{"formula": "Sn(NMe2)4 adsorbed on bare amorphous InGaZnO4", "case": "adsorbed as the whole molecule, 0.86 per square nanometre", "xc": "rev-vdW-DF2//r2SCAN+rVV10", "remark": "not checked against measurements; one small patch, and a learned potential made the glass", "ΔE_ads (negative means binding) [eV]": -3.27}